Computed values

* CoCrB [Pnma], Cu in dilute solid solution: r²SCAN Cu solution enthalpy 0.69 eV, heat of solution of copper at its solubility limit 0.69 eV, volume change per Cu solute atom 2.1 Å³, heat of solution at saturation minus that from the element 0.00 eV
* Al4Co9Fe3 [Pm-3m], Cu in dilute solid solution: r²SCAN Cu solution enthalpy 0.77 eV, heat of solution of copper at its solubility limit 0.77 eV, volume change per Cu solute atom 3.6 Å³, heat of solution at saturation minus that from the element 0.00 eV
* ZrTaC2 [R-3m], dilute Cu solute: r²SCAN Cu solution enthalpy 2.30 eV, heat of solution of copper at its solubility limit 2.30 eV, volume change per Cu solute atom 8.8 Å³, heat of solution at saturation minus that from the element 0.00 eV
* Ti8N7 [C2/m], Cu in dilute solid solution: r²SCAN Cu solution enthalpy 2.72 eV, heat of solution of copper at its solubility limit 2.72 eV, volume change per Cu solute atom -0.1 Å³, heat of solution at saturation minus that from the element 0.00 eV
* Na14Li [I4/m], dilute Cu solute: r²SCAN Cu solution enthalpy 1.24 eV, heat of solution of copper at its solubility limit 1.30 eV, volume change per Cu solute atom -40.1 Å³, heat of solution at saturation minus that from the element 0.07 eV
* ZrMo2C3 [P63/mmc], dilute Cu solute: LDA Cu solution enthalpy 3.04 eV, heat of solution of copper at its solubility limit 3.04 eV, volume change per Cu solute atom 8.4 Å³, heat of solution at saturation minus that from the element 0.00 eV
* Fe3Ti2Si [P6_3/mmc], Cu in dilute solid solution: r²SCAN Cu solution enthalpy 0.49 eV, heat of solution of copper at its solubility limit 0.55 eV, volume change per Cu solute atom 1.4 Å³, heat of solution at saturation minus that from the element 0.06 eV
* Zr2HfC3 [P-3m1], Cu in dilute solid solution: r²SCAN Cu solution enthalpy 1.79 eV, heat of solution of copper at its solubility limit 1.82 eV, volume change per Cu solute atom 9.9 Å³, heat of solution at saturation minus that from the element 0.03 eV
* WTi3C4 [P6_3/mmc], Cu in dilute solid solution: PBEsol Cu solution enthalpy 3.35 eV, heat of solution of copper at its solubility limit 3.35 eV, volume change per Cu solute atom 8.8 Å³, heat of solution at saturation minus that from the element 0.00 eV
* ZrHf4C4N [C2/m], Cu in dilute solid solution: r²SCAN Cu solution enthalpy 2.26 eV, heat of solution of copper at its solubility limit 2.34 eV, volume change per Cu solute atom 10.6 Å³, heat of solution at saturation minus that from the element 0.08 eV
* MoW2ZrScC5 [Pm], Cu in dilute solid solution: LDA Cu solution enthalpy 2.86 eV, heat of solution of copper at its solubility limit 2.86 eV, volume change per Cu solute atom 8.7 Å³, heat of solution at saturation minus that from the element 0.00 eV
* GaTi4C3 MAX phase, Cu in dilute solid solution: r²SCAN Cu solution enthalpy 1.00 eV, heat of solution of copper at its solubility limit 1.00 eV, volume change per Cu solute atom -0.6 Å³, heat of solution at saturation minus that from the element 0.00 eV
* V6CN [P-1], Cu in dilute solid solution: r²SCAN Cu solution enthalpy 1.90 eV, heat of solution of copper at its solubility limit 1.90 eV, volume change per Cu solute atom -0.5 Å³, heat of solution at saturation minus that from the element 0.00 eV
* Re3VTa2 [P6_3/mmc], Cu in dilute solid solution: r²SCAN Cu solution enthalpy -0.20 eV, heat of solution of copper at its solubility limit -0.20 eV, volume change per Cu solute atom -2.7 Å³, heat of solution at saturation minus that from the element 0.00 eV
* W2B2C [P6_3/mmc], Cu in dilute solid solution: r²SCAN Cu solution enthalpy 3.52 eV, heat of solution of copper at its solubility limit 3.52 eV, volume change per Cu solute atom -1.5 Å³, heat of solution at saturation minus that from the element 0.00 eV
* Zr4Mg [I4/m], Cu in dilute solid solution: r²SCAN Cu solution enthalpy 0.18 eV, heat of solution of copper at its solubility limit 0.57 eV, volume change per Cu solute atom -11.0 Å³, heat of solution at saturation minus that from the element 0.38 eV
* Mo3C2 [R-3c], dilute Cu solute: r²SCAN Cu solution enthalpy 1.38 eV, heat of solution of copper at its solubility limit 1.38 eV, volume change per Cu solute atom -1.5 Å³, heat of solution at saturation minus that from the element 0.00 eV
* Zr2HfN2 [R-3m], Cu in dilute solid solution: r²SCAN Cu solution enthalpy 1.87 eV, heat of solution of copper at its solubility limit 2.32 eV, volume change per Cu solute atom 11.1 Å³, heat of solution at saturation minus that from the element 0.45 eV
* Hf3Mo2Si4 [P212121], dilute Cu solute: r²SCAN Cu solution enthalpy 0.53 eV, heat of solution of copper at its solubility limit 0.81 eV, volume change per Cu solute atom -7.5 Å³, heat of solution at saturation minus that from the element 0.28 eV
* AlB2-type MnB2, Cu in dilute solid solution: r²SCAN Cu solution enthalpy 1.67 eV, heat of solution of copper at its solubility limit 1.67 eV, volume change per Cu solute atom 2.1 Å³, heat of solution at saturation minus that from the element 0.00 eV
* Co9Fe7 [Pm-3m], Cu in dilute solid solution: r²SCAN Cu solution enthalpy 0.18 eV, heat of solution of copper at its solubility limit 0.18 eV, volume change per Cu solute atom -0.1 Å³, heat of solution at saturation minus that from the element 0.00 eV
* ZrHfN2 [P6_3/mmc], Cu in dilute solid solution: r²SCAN Cu solution enthalpy 1.82 eV, heat of solution of copper at its solubility limit 1.82 eV, volume change per Cu solute atom -2.2 Å³, heat of solution at saturation minus that from the element 0.00 eV
* hexagonal WN [P-6m2], Cu in dilute solid solution: r²SCAN Cu solution enthalpy -0.96 eV, heat of solution of copper at its solubility limit -0.96 eV, volume change per Cu solute atom -1.4 Å³, heat of solution at saturation minus that from the element 0.00 eV
* Nb3W2SiB2 [Fmm2], dilute Cu solute: r²SCAN Cu solution enthalpy 0.72 eV, heat of solution of copper at its solubility limit 0.75 eV, volume change per Cu solute atom 0.1 Å³, heat of solution at saturation minus that from the element 0.03 eV
* VFe7Co4 [Immm], dilute Cu solute: r²SCAN Cu solution enthalpy 0.61 eV, heat of solution of copper at its solubility limit 0.61 eV, volume change per Cu solute atom 1.3 Å³, heat of solution at saturation minus that from the element 0.00 eV
* Ta2Si [I4/mcm], Cu in dilute solid solution: PBEsol Cu solution enthalpy -0.37 eV, heat of solution of copper at its solubility limit -0.17 eV, volume change per Cu solute atom -0.7 Å³, heat of solution at saturation minus that from the element 0.20 eV
* HfTa2C3 [P63/mcm], dilute Cu solute: r²SCAN Cu solution enthalpy 2.84 eV, heat of solution of copper at its solubility limit 2.84 eV, volume change per Cu solute atom 9.2 Å³, heat of solution at saturation minus that from the element 0.00 eV
* ZrHfSc3CN4 [P6_3mc], Cu in dilute solid solution: r²SCAN Cu solution enthalpy 2.03 eV, heat of solution of copper at its solubility limit 2.11 eV, volume change per Cu solute atom 8.1 Å³, heat of solution at saturation minus that from the element 0.07 eV
* Zr4HfN [C2/c], Cu in dilute solid solution: r²SCAN Cu solution enthalpy 1.61 eV, heat of solution of copper at its solubility limit 2.19 eV, volume change per Cu solute atom -8.9 Å³, heat of solution at saturation minus that from the element 0.57 eV
* YTa4C5 [I4/m], dilute Cu solute: r²SCAN Cu solution enthalpy 2.28 eV, heat of solution of copper at its solubility limit 2.28 eV, volume change per Cu solute atom -6.5 Å³, heat of solution at saturation minus that from the element 0.00 eV
* HfTiNbC3 [Imm2], dilute Cu solute: PBEsol Cu solution enthalpy 2.28 eV, heat of solution of copper at its solubility limit 2.28 eV, volume change per Cu solute atom 8.6 Å³, heat of solution at saturation minus that from the element 0.00 eV
* Co2MnMo [Fm-3m], Cu in dilute solid solution: r²SCAN Cu solution enthalpy 0.50 eV, heat of solution of copper at its solubility limit 0.50 eV, volume change per Cu solute atom -2.9 Å³, heat of solution at saturation minus that from the element 0.00 eV